r²SCAN run on Sc3Fe7Cu2 (R-3m) finished: stiffness coefficient c11 = 187 GPa, stiffness coefficient c12 = 88.1 GPa, stiffness coefficient c13 = 70.9 GPa, stiffness coefficient c33 = 217 GPa, stiffness coefficient c44 = 51.1 GPa, stiffness coefficient c14 = 8.0 GPa
r²SCAN run on C2NbTi (P4/mmm) finished: stiffness coefficient c11 = 568 GPa, stiffness coefficient c12 = 172 GPa, stiffness coefficient c13 = 127 GPa, stiffness coefficient c33 = 628 GPa, stiffness coefficient c44 = 196 GPa, stiffness coefficient c66 = 241 GPa
r2SCAN+rVV10 run on C18H38Cl4CrO4Zn2 (P-1) finished: stiffness coefficient c11 = 22.8 GPa, stiffness coefficient c12 = 10.0 GPa, stiffness coefficient c13 = 6.7 GPa, stiffness coefficient c22 = 22.9 GPa, stiffness coefficient c23 = 6.8 GPa, stiffness coefficient c33 = 23.7 GPa
r²SCAN run on Ca2FO12P3Sr3 (P1) finished: stiffness coefficient c24 = 1.8 GPa, stiffness coefficient c25 = 0.8 GPa, stiffness coefficient c26 = -1.2 GPa, stiffness coefficient c34 = 0.7 GPa, stiffness coefficient c35 = -1.3 GPa, stiffness coefficient c36 = 0.6 GPa
r2SCAN+U run on Cr7O24P6 (P-1) finished: stiffness coefficient c24 = -4.2 GPa, stiffness coefficient c25 = 0.9 GPa, stiffness coefficient c26 = -16.2 GPa, stiffness coefficient c34 = -10.4 GPa, stiffness coefficient c35 = -11.3 GPa, stiffness coefficient c36 = 4.8 GPa
r2SCAN+U run on MnO6RuZn (P4_2nm) finished: stiffness coefficient c11 = 241 GPa, stiffness coefficient c12 = 196 GPa, stiffness coefficient c13 = 149 GPa, stiffness coefficient c33 = 388 GPa, stiffness coefficient c44 = 93.0 GPa, stiffness coefficient c66 = 173 GPa
r²SCAN run on BaCuO8Se2 (P-1) finished: stiffness coefficient c24 = 3.6 GPa, stiffness coefficient c25 = -1.0 GPa, stiffness coefficient c26 = 1.7 GPa, stiffness coefficient c34 = -12.1 GPa, stiffness coefficient c35 = -4.5 GPa, stiffness coefficient c36 = 0.5 GPa
r2SCAN+U run on MnSO3 (P21/c) finished: stiffness coefficient c46 = 3.1 GPa